Computed values

According to DFT-r2SCAN, the (101) surface of Ni5ZnIn2N2 (space group I4/mmm) (no spin) has a γ_surf of 0.49 J m-2.
According to r2SCAN+rVV10, a CdMg2TeSe2(010) slab (space group Cmc2_1) has a γ_surf of 0.50 J m-2.